Calculated properties

[DFT (r2SCAN)] Ca2ZrRuO6 (P21/c): average Bader volume of Ca = 11.6 Å3, average Bader volume of Zr = 9.9 Å3, average Bader volume of Ru = 10.6 Å3, average Bader volume of O = 13.0 Å3
[DFT (r2SCAN)] Ti₂NbAu (P4/mmm): average Bader volume of Ti = 11.2 Å3, average Bader volume of Nb = 19.8 Å3, average Bader volume of Au = 24.7 Å3
[DFT (r2SCAN)] Zr₂Pt₂Ga (C2/c): average Bader volume of Zr = 14.1 Å3, average Bader volume of Pt = 22.5 Å3, average Bader volume of Ga = 16.6 Å3
[DFT (r2SCAN)] ScFeRu (Imma): average Bader volume of Sc = 11.0 Å3, average Bader volume of Fe = 14.8 Å3, average Bader volume of Ru = 21.0 Å3